Computed values

1. MoFe2O4 (C2/m, #12): r2SCAN+U formation enthalpy -1.7 eV/atom
2. MoRh2Cu (I4/mmm): r2SCAN formation enthalpy -0.1 eV/atom
3. Cu5Se3 (I4/mmm, #139): r2SCAN+rVV10 formation enthalpy 0.0 eV/atom
4. Mn2AlGe2 (Cmmm): r2SCAN formation enthalpy -0.1 eV/atom